Computed values

With HSE06, we obtain for In₂HfBr₂I₄ in No. 12 (remark: doubtful) a hole effective mass (harmonic mean over directions) of 0.816 m_e.
With r²SCAN, we obtain for Ba₂PtNiO₆ in No. 225 a length of lattice vector a of 8.046 angstrom, a density of 7.961 g/cm³ and an average nearest-neighbor distance of 2.158 angstrom.
Calculations on KSrBi in No. 129 with LAK yield an effective mass of electrons of 0.16 m_e.
With r²SCAN, we obtain for Ag₂HgGeO₄ in No. 39 a formation energy from the elements of -0.78 eV/atom.